DFT results

formula, case, theory, remark, result
H2S adsorbed on bare α-Al2O3(1-102), "coverage 0.82 per nm², intact", r²SCAN+rVV10, "at best metastable, as a reacted form is lower in r2SCAN+rVV10", E_def(surface) 0.13 eV; adsorbate preparation energy 0.00 eV; interaction energy between the deformed adsorbate and the deformed surface -0.96 eV; non-local van der Waals contribution to the adsorption energy -0.17 eV; zero-point energy change upon adsorption (ΔZPE) 0.08 eV; top harmonic vibrational wavenumber of the adsorbate 2687 cm-1
GaCl3 adsorbed on the clean Ru(0001) surface, "coverage 0.99 per nm², intact", r²SCAN+rVV10, "at best metastable, as a reacted form is lower in r2SCAN+rVV10", E_def(surface) 0.30 eV; adsorbate preparation energy 0.98 eV; interaction energy between the deformed adsorbate and the deformed surface -4.04 eV; non-local van der Waals contribution to the adsorption energy -0.63 eV; zero-point energy change upon adsorption (ΔZPE) 0.01 eV; top harmonic vibrational wavenumber of the adsorbate 333 cm-1
HexSH adsorbed on β-Si3N4(0001) with 6.0 F and 6.0 NH per nm², "coverage 0.67 per nm², intact", r²SCAN+rVV10, -, E_def(surface) 0.02 eV; adsorbate preparation energy 0.03 eV; interaction energy between the deformed adsorbate and the deformed surface -0.72 eV; non-local van der Waals contribution to the adsorption energy -0.42 eV
SiH2Cl2 on free-standing monolayer MoS2 with 1/16 of the top-layer S atoms removed, "coverage 0.72 per nm², intact", r²SCAN+rVV10, -, E_def(surface) 0.00 eV; adsorbate preparation energy 0.00 eV; interaction energy between the deformed adsorbate and the deformed surface -0.37 eV; non-local van der Waals contribution to the adsorption energy -0.27 eV; zero-point energy change upon adsorption (ΔZPE) 0.01 eV; top harmonic vibrational wavenumber of the adsorbate 2277 cm-1
"atomic H adsorbed on fluorinated anatase TiO2(001), with 4.7 terminal F per nm²", coverage 0.78 per nm², r²SCAN+rVV10, "a self-trapped state could be lower; the gap nearly closes, so it's sensitive to the cell and method; distant slab atoms move, so it may depend on the cell's size; the real surface's reconstruction is left out", E_def(surface) 1.55 eV; interaction energy between the deformed adsorbate and the deformed surface -3.58 eV; non-local van der Waals contribution to the adsorption energy -0.07 eV; zero-point energy change upon adsorption (ΔZPE) 0.32 eV; top harmonic vibrational wavenumber of the adsorbate 3573 cm-1
"atomic O adsorbed on TiN(111), with a full layer of O in the places of the next N, and H on one O in three", coverage 1.08 per nm², r²SCAN+rVV10, an idealized termination; a bond of the surface opens, E_def(surface) 2.95 eV; interaction energy between the deformed adsorbate and the deformed surface -9.23 eV; non-local van der Waals contribution to the adsorption energy 0.05 eV; zero-point energy change upon adsorption (ΔZPE) 0.08 eV; top harmonic vibrational wavenumber of the adsorbate 672 cm-1
"HI on the bare CoSi2(111) surface, terminated by a complete Si-Co-Si trilayer", "coverage 0.91 per nm², intact", r²SCAN+rVV10, "at best metastable, as a reacted form is lower in r2SCAN+rVV10", E_def(surface) 0.29 eV; adsorbate preparation energy 0.02 eV; interaction energy between the deformed adsorbate and the deformed surface -0.76 eV; non-local van der Waals contribution to the adsorption energy -0.25 eV; zero-point energy change upon adsorption (ΔZPE) 0.04 eV; top harmonic vibrational wavenumber of the adsorbate 1997 cm-1
"AlMe3 adsorbed on fluorinated hexagonal La2O3(0001), with 15.0 F per nm²", "coverage 0.83 per nm², intact", r²SCAN+rVV10, "one of several forms of this termination; the surface is metastable, as it has a lower form", E_def(surface) 0.22 eV; adsorbate preparation energy 0.30 eV; interaction energy between the deformed adsorbate and the deformed surface -1.98 eV; non-local van der Waals contribution to the adsorption energy -0.38 eV
C2H5 adsorbed on the clean Cu(111) surface, "coverage 1.14 per nm², intact", r²SCAN+rVV10, -, E_def(surface) 0.06 eV; adsorbate preparation energy 0.53 eV; interaction energy between the deformed adsorbate and the deformed surface -1.98 eV; non-local van der Waals contribution to the adsorption energy -0.27 eV
SF4 precursor or reactant on a fluorinated monoclinic HfO2(-111) surface with 18.3 fluorine atoms per nm², "coverage 0.76 per nm², intact", r²SCAN+rVV10, "partly dissociated, with a bond stretched by over 18%; the surface is metastable, as it has a lower form; at best metastable, as a reacted form is lower in r2SCAN+rVV10; a bond of the surface opens", E_def(surface) 0.84 eV; adsorbate preparation energy 1.03 eV; interaction energy between the deformed adsorbate and the deformed surface -2.88 eV; non-local van der Waals contribution to the adsorption energy -0.30 eV; zero-point energy change upon adsorption (ΔZPE) 0.04 eV; top harmonic vibrational wavenumber of the adsorbate 899 cm-1
NbCl5 adsorbed on bare Rh(111), "coverage 1.01 per nm², intact", r²SCAN+rVV10, "at best metastable, as a reacted form is lower in r2SCAN+rVV10", E_def(surface) 0.36 eV; adsorbate preparation energy 2.73 eV; interaction energy between the deformed adsorbate and the deformed surface -7.10 eV; non-local van der Waals contribution to the adsorption energy -0.96 eV; zero-point energy change upon adsorption (ΔZPE) 0.01 eV; top harmonic vibrational wavenumber of the adsorbate 355 cm-1
Zr(NMe2)4 adsorbed on bare Co(0001), "coverage 0.68 per nm², intact", r²SCAN+rVV10, -, E_def(surface) 0.94 eV; adsorbate preparation energy 1.81 eV; interaction energy between the deformed adsorbate and the deformed surface -5.56 eV; non-local van der Waals contribution to the adsorption energy -1.28 eV
HfCp(NMe2)3 adsorbed on bare Ir(111), "coverage 0.98 per nm², intact", r²SCAN+rVV10, -, E_def(surface) 1.03 eV; adsorbate preparation energy 1.99 eV; interaction energy between the deformed adsorbate and the deformed surface -6.16 eV; non-local van der Waals contribution to the adsorption energy -1.64 eV
SiH4 on an AlN(0001) slab with OH on three out of four top Al atoms and H2O on the others, "coverage 1.00 per nm², intact", r²SCAN+rVV10, "the slab has an unscreened polarization field; the surface is metastable, as it has a lower form", E_def(surface) 0.01 eV; adsorbate preparation energy 0.00 eV; interaction energy between the deformed adsorbate and the deformed surface -0.23 eV; non-local van der Waals contribution to the adsorption energy -0.12 eV; zero-point energy change upon adsorption (ΔZPE) 0.04 eV; top harmonic vibrational wavenumber of the adsorbate 2247 cm-1
Et2S adsorbed on α-cristobalite SiO2(101) with 4.9 single silanols per nm², "coverage 0.61 per nm², intact", r²SCAN+rVV10, -, E_def(surface) 0.15 eV; adsorbate preparation energy 0.02 eV; interaction energy between the deformed adsorbate and the deformed surface -0.92 eV; non-local van der Waals contribution to the adsorption energy -0.30 eV
GaCl3 adsorbed on the hydroxylated monoclinic ZrO2 (-111) surface (4.5 bridging OH/nm²), "coverage 0.75 per nm², intact", r²SCAN+rVV10, a bond of the surface opens, E_def(surface) 1.46 eV; adsorbate preparation energy 1.68 eV; interaction energy between the deformed adsorbate and the deformed surface -6.06 eV; non-local van der Waals contribution to the adsorption energy -0.43 eV; zero-point energy change upon adsorption (ΔZPE) 0.03 eV; top harmonic vibrational wavenumber of the adsorbate 364 cm-1
SiH2Cl2 adsorbed on the hydroxylated (0001) surface of wurtzite ZnO with 5.6 bridging OH per nm², "coverage 0.92 per nm², intact", r²SCAN+rVV10, "the slab has an unscreened polarization field; at best metastable, as a reacted form is lower in r2SCAN+rVV10; a bond of the surface opens", E_def(surface) 1.37 eV; adsorbate preparation energy 1.75 eV; interaction energy between the deformed adsorbate and the deformed surface -4.84 eV; non-local van der Waals contribution to the adsorption energy -0.31 eV; zero-point energy change upon adsorption (ΔZPE) 0.03 eV; top harmonic vibrational wavenumber of the adsorbate 2238 cm-1
HCl on unpassivated In0.5Ga0.5As(110), "coverage 0.69 per nm², intact", r²SCAN+rVV10, "the alloy is an ordered stand-in; at best metastable, as a reacted form is lower in r2SCAN+rVV10", E_def(surface) 0.07 eV; adsorbate preparation energy 0.10 eV; interaction energy between the deformed adsorbate and the deformed surface -0.70 eV; non-local van der Waals contribution to the adsorption energy -0.14 eV; zero-point energy change upon adsorption (ΔZPE) 0.02 eV; top harmonic vibrational wavenumber of the adsorbate 1841 cm-1
WF6 adsorbed on a free monolayer of WS2, "coverage 0.72 per nm², intact", r²SCAN+rVV10, -, E_def(surface) 0.00 eV; adsorbate preparation energy 0.00 eV; interaction energy between the deformed adsorbate and the deformed surface -0.29 eV; non-local van der Waals contribution to the adsorption energy -0.23 eV
"AlCl3 adsorbed on fluorinated β-Ga2O3(010), with 2.9 terminal F and 8.7 bridging F per nm²", "coverage 0.73 per nm², intact", r²SCAN+rVV10, "the surface is metastable, as it has a lower form", E_def(surface) 0.99 eV; adsorbate preparation energy 0.57 eV; interaction energy between the deformed adsorbate and the deformed surface -4.11 eV; non-local van der Waals contribution to the adsorption energy -0.38 eV; zero-point energy change upon adsorption (ΔZPE) 0.05 eV; top harmonic vibrational wavenumber of the adsorbate 692 cm-1
WCl5 adsorbed on the clean Mo(110) surface, "coverage 0.89 per nm², intact", r²SCAN+rVV10, "at best metastable, as a reacted form is lower in r2SCAN+rVV10", E_def(surface) 0.29 eV; adsorbate preparation energy 2.93 eV; interaction energy between the deformed adsorbate and the deformed surface -9.27 eV; non-local van der Waals contribution to the adsorption energy -0.88 eV; zero-point energy change upon adsorption (ΔZPE) 0.01 eV; top harmonic vibrational wavenumber of the adsorbate 318 cm-1
"Cl adsorbed on Si(110):H, one H per top Si atom", coverage 0.80 per nm², r²SCAN+rVV10, a bond of the surface opens, E_def(surface) 2.17 eV; interaction energy between the deformed adsorbate and the deformed surface -3.92 eV; non-local van der Waals contribution to the adsorption energy -0.07 eV; zero-point energy change upon adsorption (ΔZPE) 0.03 eV; top harmonic vibrational wavenumber of the adsorbate 509 cm-1
CF2 on unpassivated Cu2O(111), "coverage 0.81 per nm², intact", r²SCAN+rVV10, "at best metastable, as a reacted form is lower in r2SCAN+rVV10", E_def(surface) 0.83 eV; adsorbate preparation energy 0.04 eV; interaction energy between the deformed adsorbate and the deformed surface -3.02 eV; non-local van der Waals contribution to the adsorption energy -0.19 eV; zero-point energy change upon adsorption (ΔZPE) 0.07 eV; top harmonic vibrational wavenumber of the adsorbate 1128 cm-1
"1,3-dimethylimidazol-2-ylidene adsorbed on W(110), with half a layer of O in threefold hollows (2×1)", "coverage 0.88 per nm², intact", r²SCAN+rVV10, -, E_def(surface) 0.54 eV; adsorbate preparation energy 0.29 eV; interaction energy between the deformed adsorbate and the deformed surface -2.76 eV; non-local van der Waals contribution to the adsorption energy -0.62 eV